First-principles data

Compound; Symmetry; Theory; ΔE_mix vs. Cm Cd4Hg2SSe5 and Cm Cd4Zn2SSe5 [meV per atom]
Hg3ZnCd8S2Se10; P1, no. 1; PBE; -0.187